First-principles data

cubic Al3Sc (scandium trialuminide) (Pm-3m, #221), L12 structure, in uniaxial strain normal to (110), lateral lattice held / r²SCAN / elastic strain energy per atom under a tensile strain of 1.2%: 1.5 meV atom⁻¹ / elastic strain energy per atom under a tensile strain of 3%: 9.1 meV atom⁻¹ / elastic strain energy per atom under a tensile strain of 6%: 32.6 meV atom⁻¹ / elastic strain energy per atom under a tensile strain of 9%: 65.1 meV atom⁻¹ / elastic strain energy per atom under a tensile strain of 12%: 101.9 meV atom⁻¹ / elastic strain energy per atom under a tensile strain of 15%: 142.2 meV atom⁻¹
hexagonal Zr (zirconium) (P63/mmc, #194), in shear on (0001) along [2-1-10], other stresses relaxed / r²SCAN / elastic strain energy per atom at a shear strain of 17.5%: 60.0 meV atom⁻¹ / elastic strain energy per atom at a shear strain of 19.2%: 69.4 meV atom⁻¹ / elastic strain energy per atom at a shear strain of 21%: 78.3 meV atom⁻¹